Within DFT (LDA), the (100) face of tungsten titanium oxide WTiO$_{4}$ [I$\bar{4}$m2, No. 119] (7.8 Å thick film) is found to have a work function φ of 4.3 eV. Nb2Mo2Se3S3 [Pm] was studied in PET-OMat-S (machine-learned potential), where its bulk modulus B equals 73 GPa. Within HSE06@PBE, the (11$\bar{2}$0) MgCd$_{2}$S$_{2}$Se surface [P3m1, No. 156] (8.4 Å thick film) is found to have an ionization potential of 6.8 eV. the lead nickel tungsten oxide Pb$_{2}$NiWO$_{6}$ [Fm$\bar{3}$m, No. 225] was studied in SCAN, where its net magnetic moment μ equals 0.2 μ_B/atom. Within DFT-PBEsol, a neutral Sc-on-Y antisite (site 1 of 2) in Y2Sc2InN5 [R3m] (30-atom cell, from the pure elements) is found to have an E$_{form}$ of -0.4 eV. The (001) surface of Hf3CN2 [I4/mmm] (20.7 Å film) was studied in DFT-PBE, where its density of electronic states g(E) within roughly 0.2 eV on either side of the Fermi level equals 0.231 states/eV per atom. Within r²SCAN+D4, the (100) face of magnesium zinc sulfide MgZn$_{4}$S$_{5}$ [Imm2, No. 44] (3.8 Å thick film) is found to have an E$_{vac}$ − E$_{CBM}$ of 3.0 eV. Within PET-OMat-S+D3(BJ) (machine-learned potential), InGaSSe [P3m1, No. 156] is found to have a volume per atom of 25 Å^3/atom. Within DFT-PBEsol, the (001) surface of Al4SiO8 [C2/m] (7.4 Å film) is found to have an E$_{vac}$ − E$_{CBM}$ of 4.2 eV. Within PBE+D3(BJ), the Vac$_{As}$[0] defect in TiAsCl [P3m1, No. 156] ((0001) biaxial strain ε = +1%, 27-atom cell, relative to the pure elements) is found to have an E$_{form}$ of 2.1 eV. Within DFT-r2SCAN, the (110) face of titanium niobium germanide TiNbGe$_{4}$ [F222, No. 22] (6.5 Å thick film) is found to have an average nearest-neighbour interatomic distance of 2.539 Å, a distance between the top and bottom atomic planes of the slab of 6.220 Å and a shortest interatomic distance of 2.488 Å. Within DFT-PBEsol, the (100) surface of YNi2P2 [I4/mmm] (7.7 Å film) is found to have a density of electronic states g(E) within roughly 0.2 eV on either side of the Fermi level of 0.515 states/eV per atom. Within PET-OMat-S (machine-learned potential), Pb$_{4}$SnSe$_{4}$Te [R3m, No. 160] is found to have a volume per atom of 31 Å^3/atom. The Vac$_{Mg}$[0] defect (site 2 of 3) in magnesium zinc oxide MgZnO$_{2}$ [C2, No. 5] (36-atom supercell, elemental reference states) was studied in PBEsol+D3(BJ) (remark: doubtful: it includes the strain energy of another functional's geometry), where its E$_{form}$ equals 8.8 eV. Within DFT-r2SCAN, a neutral B interstitial in Tl [P63/mmc] (under -1% of biaxial strain in the (0001) plane, 36-atom cell, from the pure elements) is found to have an E$_{form}$ of 2.7 eV. An isolated sheet of Ga$_{2}$TeSe [P3m1, No. 156] (4 monolayers) was studied in revPBE+D3(BJ), where its ionization potential equals 4.5 eV.